otherwise H-covered Si(001)-2×1 with rebonded SB steps, reaction Si2H6(g) → SiH3* + SiH3* (dissociative adsorption) at two neighbouring rebonded atoms at a step's foot (bare Si and bare Si), 4.73 nm² cell
functional: r2SCAN+rVV10
Si-Si distance at the transition state (a bond that the reaction forms, shorter of two): 2.89 Å
Si-Si distance at the transition state (a bond that the reaction forms, longer of two): 3.09 Å
transition-state interatomic distance of the Si–Si bond broken in the reaction: 2.39 Å
lower bound on the imaginary frequency of the transition state: 250 cm⁻¹

adsorbate-free Si0.5Ge0.5(001)-(2×1) with its in-plane lattice constrained to that of Si (−2.0%), reaction Si2H6(g) → Si2H5* + H* (dissociative adsorption) at the two atoms of one dimer (bare Si and bare Si), 2.36 nm² surface cell
functional: r2SCAN+rVV10
remark: one random arrangement of the alloy
R(Si-Si) in the transition-state geometry, new bond: 2.91 Å
transition-state interatomic distance of the H–Si bond made in the reaction: 1.63 Å
d(Si–H) at the TS (bond cleaved): 1.68 Å
lower bound on the imaginary frequency of the transition state: 142 cm⁻¹